Q: What does RPBE give for PdRuFe4 in No. 67 (superlattice, 2/2 stacking)?
A: The average DOS within approximately ±0.4 eV of the Fermi level is 0.921 states/eV per atom, the spin polarization near the Fermi level is -18.42 % and the maximum site-projected spin moment is 2.815 Bohr magnetons.

Task: estimate the PET-OMat-S (machine-learned potential) result for MnFeCo2 in No. 71.
Answer: mean atomic volume 11.5 Å³ per atom